Q: What does PBE0-D3(BJ) give for the gas-phase reaction GeF2(OH)2 → GeF(OH)2 + F?
A: The bond dissociation enthalpy at 298 K is 510.9 kJ/mol and the reaction entropy at 298 K and 1 bar is 144 J/(mol K).

Task: estimate the r2SCAN+rVV10 result for the ligand transfer F* + HBr → Br* + HF, which hands Br to a top Zn atom (originally bonded to 4 F and 1 O) on F-terminated wurtzite ZnO(10-10) with 11.9 F/nm² (1.34 nm² cell) (remark: this method missed its lab check on barriers; a higher saddle may lie on the way; the saddle covers only a later part of the step; the surface is metastable, as it has a lower form).
Answer: activation barrier (from the adsorbed state) 0.04 eV, transition-state energy (relative to the separated reactants) -0.40 eV and overall barrier (largest rise from any state to a later one, desorption included) 0.32 eV